Relaxed structures from a DFT study of an N vacancy near the interface of SiO2 on the polar faces of GaN

They can include metastable forms and reference structures, such as a clean host or a free molecule. Learned potentials proposed many of the starting structures, and made any amorphous part.

A periodic cell (Ga158H12N149O146Si66, charge -1), relaxed in HSE06:
531
Lattice="11.0371 11.4701 0 -11.9201 11.4701 0 0.483 -0.349 25.1699" pbc="T T T"
N 2.259 8.874 0.384
N -3.03 7.231 0.51
N -9.186 8.878 0.453
N -3.48 18.705 0.522
N -6.899 11.143 0.625
N 4.591 11.172 0.55
N -2.103 4.206 0.707
N 3.223 5.77 0.728
N 0.107 6.506 0.719
N -6.077 8.037 0.701
N 5.39 8.055 0.669
N -2.552 15.683 0.713
N 5.797 16.374 0.749
N 2.77 17.234 0.724
N -0.337 17.981 0.732
N -0.794 9.589 0.818
N 1.431 11.957 0.826
N -5.69 16.393 0.764
N -1.223 21.063 0.849
N -1.174 1.206 0.931
N 1.011 3.496 0.876
N -3.776 10.379 0.852
N 7.707 10.369 0.852
N -10.037 11.958 0.867
N -1.624 12.687 0.909
N -4.74 13.428 0.914
N 6.75 13.42 0.9
N 3.656 14.227 0.95
N 0.555 14.968 0.852
N -7.822 14.224 0.99
Ga 4.028 9.409 1.129
Ga -7.416 9.375 1.234
Ga -3.473 5.455 1.267
Ga 1.873 7.09 1.261
Ga -1.234 7.76 1.259
Ga -4.289 8.572 1.333
Ga -10.463 10.116 1.335
Ga 1.007 10.117 1.299
Ga 3.264 12.385 1.325
Ga -3.921 16.934 1.283
Ga 1.425 18.56 1.278
Ga -1.686 19.234 1.273
Ga -2.511 2.455 1.449
Ga -0.361 4.765 1.372
Ga 4.991 6.267 1.403
Ga 7.158 8.57 1.355
Ga -5.175 11.615 1.401
Ga 6.304 11.604 1.38
Ga -8.211 12.386 1.377
Ga -2.958 13.931 1.448
Ga 2.309 15.492 1.436
Ga -0.811 16.237 1.374
Ga 4.547 17.695 1.378
Ga 0.554 1.73 1.521
Ga 2.763 4.04 1.468
Ga -2.04 10.916 1.495
Ga 9.43 10.907 1.524
Ga 0.109 13.199 1.493
Ga -6.053 14.697 1.544
Ga 5.426 14.675 1.524
N 3.973 9.433 3.059
N 1.892 7.064 3.239
N -1.236 7.791 3.244
N -7.398 9.338 3.231
N -0.337 4.741 3.326
N -3.425 5.511 3.255
N -6.5 6.274 3.316
N 4.992 6.342 3.344
N 7.124 8.542 3.306
N -4.297 8.553 3.283
N -10.472 10.091 3.295
N 0.974 10.106 3.254
N 6.3 11.602 3.335
N 3.209 12.412 3.301
N -0.785 16.216 3.327
N -3.869 16.985 3.264
N 1.443 18.541 3.257
N -1.694 19.265 3.255
N 0.572 1.7 3.44
N 2.771 4.024 3.4
N -2.083 10.867 3.415
N 9.383 10.852 3.446
N -5.182 11.615 3.356
N -8.251 12.387 3.351
N 0.123 13.174 3.411
N -2.981 13.929 3.395
N 8.502 13.923 3.397
N 5.419 14.677 3.435
N 2.313 15.477 3.366
N -6.061 14.698 3.452
Ga 0.124 6.541 3.904
Ga -2.977 7.274 3.936
Ga -6.072 8.066 3.926
Ga -9.143 8.836 3.94
Ga 2.312 8.852 3.879
Ga -0.758 9.561 3.94
Ga 4.512 11.118 3.908
Ga 1.455 11.871 3.943
Ga 2.764 17.263 3.949
Ga -0.34 18.015 3.913
Ga 1.004 3.501 4.011
Ga -2.107 4.253 3.966
Ga -5.168 5.009 3.977
Ga 3.247 5.827 3.988
Ga 5.251 8.223 3.992
Ga -3.857 10.335 3.974
Ga 7.589 10.293 4.009
Ga -6.945 11.101 3.971
Ga -10.018 11.867 3.978
Ga 9.831 12.646 4.038
Ga -1.644 12.659 4.022
Ga -4.742 13.4 4.02
Ga 6.739 13.374 4.007
Ga -7.84 14.181 4.02
Ga 3.629 14.176 3.994
Ga 0.548 14.966 3.994
Ga -2.557 15.732 3.972
Ga -5.619 16.518 4
Ga -3.451 18.754 3.954
Ga -1.199 21.024 3.96
N 2.312 8.841 5.841
N 1.027 3.481 5.941
N -2.099 4.242 5.915
N -5.168 5 5.923
N 3.351 5.836 5.935
N 0.149 6.523 5.874
N -2.966 7.275 5.897
N -6.052 8.053 5.897
N -9.131 8.836 5.9
N -0.741 9.561 5.89
N -3.847 10.321 5.927
N -6.937 11.095 5.933
N 4.532 11.136 5.874
N -10.026 11.857 5.928
N 1.445 11.863 5.896
N 6.737 13.367 5.941
N 3.634 14.176 5.943
N 0.562 14.937 5.925
N -2.528 15.699 5.92
N -5.575 16.435 5.936
N 2.792 17.242 5.894
N -0.301 17.993 5.883
N -3.373 18.713 5.904
N -1.178 21.025 5.91
N 7.569 10.201 5.964
N -1.634 12.631 5.967
N 9.832 12.61 5.982
N -4.742 13.377 5.953
N -7.837 14.172 5.967
Ga 4.201 9.236 6.248
Ga -0.318 4.738 6.527
Ga 1.95 7.051 6.49
Ga -1.193 7.79 6.525
Ga 1.018 10.088 6.546
Ga -2.065 10.818 6.54
Ga 9.365 10.772 6.549
Ga 6.305 11.56 6.548
Ga 3.204 12.365 6.532
Ga -2.977 13.917 6.54
Ga 8.496 13.914 6.534
Ga 5.421 14.675 6.542
Ga 2.314 15.471 6.548
Ga -0.763 16.204 6.532
Ga 1.469 18.513 6.506
Ga -1.645 19.256 6.545
Ga 0.593 1.68 6.564
Ga 2.799 4.05 6.562
Ga -3.418 5.506 6.585
Ga -4.285 8.544 6.565
Ga -7.367 9.314 6.574
Ga -5.164 11.596 6.569
Ga -8.272 12.375 6.561
Ga 0.153 13.146 6.552
Ga -6.054 14.685 6.566
Ga -3.842 16.961 6.6
Ga 4.549 17.74 6.566
Ga 0.565 21.557 6.577
Ga 5.21 6.391 6.672
Ga 7.077 8.324 6.664
N 1.94 7.03 8.42
N 4.178 9.266 8.403
N 1.496 18.508 8.435
N 0.611 1.663 8.52
N 2.727 4.005 8.503
N -0.333 4.71 8.47
N -3.44 5.502 8.549
N -1.208 7.789 8.48
N -4.273 8.547 8.53
N -7.345 9.307 8.55
N 1.03 10.082 8.522
N -2.035 10.8 8.49
N 9.44 10.801 8.497
N -5.147 11.595 8.527
N 6.336 11.595 8.507
N -8.272 12.366 8.513
N 3.211 12.356 8.484
N 0.172 13.131 8.511
N -2.989 13.911 8.469
N 8.484 13.916 8.461
N -6.063 14.683 8.517
N 5.411 14.69 8.49
N 2.288 15.472 8.489
N -0.768 16.177 8.477
N 4.556 17.734 8.529
N -1.643 19.255 8.504
N 5 6.228 8.634
N 7.239 8.545 8.632
N -3.871 16.962 8.575
N 0.579 21.556 8.553
Ga 0.174 6.517 8.984
Ga 4.555 11.076 9.041
Ga -1.642 12.631 9.006
Ga 9.831 12.632 9.001
Ga 3.619 14.181 9.039
Ga -0.272 17.981 9.005
Ga -2.099 4.212 9.117
Ga 2.389 8.791 9.057
Ga -6.926 11.126 9.12
Ga -4.746 13.404 9.132
Ga 6.724 13.399 9.111
Ga -7.861 14.196 9.066
Ga -2.534 15.677 9.135
Ga 1.896 20.259 9.137
Ga 0.984 3.455 9.172
Ga 3.222 5.761 9.19
Ga -2.956 7.275 9.187
Ga -6.009 8.016 9.197
Ga 5.476 8.01 9.201
Ga -0.711 9.532 9.185
Ga -3.794 10.329 9.162
Ga 7.684 10.331 9.173
Ga -10.01 11.86 9.22
Ga 1.476 11.851 9.192
Ga 0.547 14.921 9.172
Ga 5.831 16.443 9.228
Ga 2.783 17.233 9.168
Ga -3.386 18.732 9.233
Ga -1.17 21.004 9.206
Ga -5.635 16.43 9.278
N 0.228 6.509 10.852
N -1.673 12.64 10.886
N 9.801 12.644 10.88
N 3.556 14.215 10.925
N -0.209 17.978 10.873
N 2.395 8.795 11.025
N -7.923 14.221 10.952
N -2.116 4.197 11.056
N 3.224 5.751 11.121
N -3.725 10.357 11.111
N 7.754 10.366 11.126
N -6.937 11.14 11.104
N 4.544 11.129 11.051
N -4.784 13.411 11.082
N 6.69 13.413 11.062
N -2.55 15.659 11.076
N 2.796 17.224 11.092
N 1.94 20.262 11.087
N 0.902 3.421 11.197
N -2.96 7.261 11.168
N -5.985 8.041 11.218
N 5.49 8.042 11.244
N -0.672 9.474 11.226
N 0.47 14.888 11.196
N 5.783 16.415 11.245
N -3.392 18.719 11.214
N -1.12 20.948 11.25
N -9.985 11.867 11.281
N 1.496 11.862 11.253
N -5.687 16.405 11.291
Ga 4.139 9.329 11.45
Ga -7.341 9.33 11.456
Ga -0.369 4.834 11.587
Ga -1.119 7.588 11.645
Ga 8.485 13.874 11.64
Ga -0.804 16.298 11.604
Ga 0.441 1.57 11.682
Ga -1.923 10.892 11.665
Ga 9.546 10.901 11.673
Ga -5.111 11.616 11.691
Ga 6.356 11.616 11.674
Ga -8.169 12.507 11.721
Ga 3.316 12.492 11.671
Ga 0.012 13.034 11.666
Ga -2.986 13.868 11.661
Ga -6.19 14.573 11.734
Ga 5.287 14.575 11.706
Ga -1.556 19.058 11.675
Ga 2.716 3.986 11.791
Ga -3.45 5.439 11.758
Ga 1.9 7.008 11.753
Ga 2.289 15.453 11.771
Ga -3.885 16.9 11.795
Ga 1.465 18.459 11.774
Ga -4.199 8.61 11.876
Ga 7.279 8.613 11.882
Ga 1.119 10.014 11.873
Ga 4.481 17.727 11.948
Ga 0.662 21.495 11.914
Ga 4.918 6.258 11.962
O -0.839 6.028 13.047
O -1.262 17.481 13.071
O -0.967 11.763 13.176
O 10.517 11.8 13.175
O -7.033 13.513 13.212
O 4.456 13.526 13.188
H 2.703 3.887 13.32
H 1.662 7.004 13.267
H 2.297 15.388 13.301
H 1.253 18.403 13.289
O -5.272 11.304 13.433
O 6.182 11.294 13.416
O -2.958 13.448 13.424
O 8.513 13.475 13.409
O -3.282 5.3 13.549
O 1.525 9.76 13.618
O -3.705 16.738 13.582
O -4.08 8.94 13.67
O 7.409 8.946 13.676
O -9.995 9.757 13.662
O 4.79 6.367 13.794
O 4.344 17.849 13.775
Si -1.864 5.573 14.233
Si -2.087 12.376 14.242
Si 9.382 12.406 14.232
Si -2.286 17.023 14.257
Si -4.408 10.355 14.392
Si 7.067 10.365 14.38
O -2.987 11.115 14.747
O 8.484 11.14 14.722
Si -6.961 13.883 14.813
Si 4.525 13.886 14.791
O 3.156 8.059 14.939
Si 2.388 9.479 14.932
O -5.857 15.087 14.894
O 5.625 15.095 14.882
O 2.71 19.529 14.933
O -1.33 4.255 14.976
Si -9.099 9.477 14.952
O -7.937 10.62 14.985
O 3.547 10.622 14.979
O -1.752 15.704 14.994
Si 3.927 6.653 15.124
Si 3.483 18.123 15.111
O 2.809 5.47 15.314
O -1.86 6.821 15.267
O -8.409 14.373 15.335
O 3.078 14.374 15.318
O 2.369 16.936 15.298
O -2.288 18.274 15.287
O -0.901 1.679 15.453
O -1.324 13.122 15.457
O 0.982 3.483 15.692
O -5.377 10.234 15.7
O 6.11 10.245 15.697
O -6.5 12.654 15.742
O 4.984 12.659 15.724
O 0.554 14.929 15.699
Si -0.586 3.196 15.934
Si 2.491 4.01 15.926
Si -1.013 14.638 15.945
Si 2.058 15.476 15.918
O -4.105 5.819 16.032
Si -6.74 11.066 15.983
Si 4.744 11.073 15.973
O -4.549 17.294 16.043
Si -5.135 15.766 16.176
Si 6.341 15.764 16.171
O 1.491 9.558 16.262
O 1.073 21.021 16.302
Si -2.959 6.924 16.433
Si -3.396 18.392 16.443
O -6.696 6.746 16.526
O 4.781 6.747 16.543
O -3.302 8.497 16.662
O 8.19 8.498 16.664
O 7.467 14.748 16.712
O -4.003 14.755 16.715
O -1.004 9.858 16.855
O -1.432 21.329 16.865
O -6.282 15.888 17.318
O 5.194 15.891 17.312
O -1.126 3.328 17.474
O 2.632 4.106 17.51
Si -2.478 9.631 17.49
Si 0.476 9.582 17.486
Si 9.011 9.632 17.494
O -7.226 10.794 17.501
O 4.256 10.801 17.49
O -1.559 14.771 17.483
O 2.203 15.589 17.499
Si 0.041 21.055 17.512
O -3.392 10.951 17.691
O 8.099 10.954 17.688
Si 4.833 17.383 17.849
Si 5.276 5.908 17.861
O -2.361 6.447 17.857
O -2.804 17.918 17.87
Si -2.653 3.185 18.051
Si -3.091 14.65 18.056
O 0.52 8.164 18.291
O 0.079 19.64 18.32
O -10.579 10.796 18.522
O 0.898 10.793 18.495
O -4.872 6.412 18.679
O 6.607 6.402 18.696
O -3.355 13.269 18.831
O 8.134 13.273 18.829
Si 2.746 4.853 18.916
O 4.069 5.793 18.925
Si 2.308 16.332 18.907
O 3.629 17.276 18.916
O -2.12 9.18 19.008
O 9.364 9.182 19.014
Si -7.045 11.28 19.033
Si 4.44 11.283 19.022
Si -3.919 11.769 19.002
Si 7.567 11.773 18.997
O -3.113 4.348 19.093
Si -3.339 5.955 19.054
O -3.544 15.813 19.1
Si -3.778 17.419 19.067
O 1.458 5.794 19.185
O -5.505 11.731 19.174
O 5.98 11.737 19.16
O 1.019 17.267 19.187
O -7.931 12.616 19.284
O 3.551 12.617 19.271
Si 0.986 7.29 19.578
Si 0.55 18.759 19.599
O 2.447 15.115 19.937
O 2.883 3.639 19.951
O -7.463 10.039 20.014
O 4.022 10.038 19.998
Si 0.746 11.323 20.025
Si -10.732 11.318 20.055
O 2.267 8.032 20.22
O 1.833 19.492 20.247
O 1.649 1.38 20.292
O -3.33 11.066 20.343
O 8.148 11.066 20.341
O 1.202 12.858 20.256
Si -8.796 13.557 20.29
Si 2.679 13.56 20.269
O -2.876 6.615 20.443
Si -2.048 10.093 20.35
Si 9.429 10.092 20.358
O -0.789 11.095 20.448
O 10.687 11.095 20.469
O -3.311 18.077 20.456
O -0.252 7.122 20.632
O -0.685 18.588 20.656
Si -8.617 9.359 20.944
Si 2.86 9.363 20.922
O -9.82 10.431 21.039
O 1.667 10.447 21.011
Si -1.71 7.357 21.288
Si -2.148 18.824 21.302
O -1.986 8.944 21.467
O -2.43 20.411 21.471
O 3.508 13.669 21.646
O -7.959 13.667 21.663
O 4.916 11.538 22.319
O -6.591 11.528 22.368
O -8.244 8.929 22.47
O 3.212 8.93 22.45
O -1.842 6.762 22.813
Si -7.096 12.973 22.821
Si 4.377 12.964 22.792
O -2.271 18.234 22.829
O -5.755 8.982 23.431
O 5.717 8.98 23.39
O 4.913 4.49 23.513
O -0.43 4.614 23.546
O 1.083 7.662 23.481
O 4.479 15.986 23.506
O 0.68 19.143 23.533
O -1.689 2.244 23.631
O -3.122 4.418 23.642
O 2.328 5.069 23.581
O 6.97 6.584 23.649
O -5.881 13.738 23.578
O -2.146 13.734 23.622
O 5.578 13.739 23.561
O -0.867 16.09 23.56
O 1.885 16.545 23.569
O -4.511 6.59 23.664
O 0.659 12.683 23.73
O -3.565 15.912 23.656
O 1.113 1.199 23.76
O 4.28 6.926 23.792
O -3.159 8.66 23.83
Si 2.246 8.718 23.758
O 8.314 8.65 23.827
O 1.617 10.226 23.837
Ga -5.89 10.721 23.807
O -1.589 10.681 23.833
Ga 5.62 10.727 23.756
O -4.147 11.244 23.823
O 7.367 11.234 23.798
O 3.828 18.412 23.82
Si 1.852 20.19 23.796
Ga 0.757 5.915 23.931
Si -2.957 7.075 23.942
O -9.805 10.228 23.882
O 9.918 10.657 23.855
O 3.236 12.521 23.922
Ga 0.319 17.392 23.946
O -8.234 12.553 23.966
Ga -5.327 15.505 23.986
Ga 6.153 15.493 23.969
Si -3.4 18.537 23.951
Ga -0.628 0.901 24.128
Si -1.69 3.783 24.055
Si 3.779 5.408 24.104
Si -5.747 7.581 24.104
Si 5.734 7.582 24.076
Ga -1.083 12.39 24.108
Si -2.136 15.267 24.063
Si 3.332 16.883 24.1
Si 1.851 11.768 24.24
Si -3.049 10.191 24.256
Si 8.449 10.175 24.259
Si -9.606 11.775 24.282
H 1.514 3.089 25.025
H -0.377 9.358 24.974
H 7.211 13.038 25.046
H 1.045 14.568 25.001
H -0.804 20.842 25.006
H -4.29 13.047 25.06
H -7.27 13.895 25.146
H 4.224 13.906 25.106
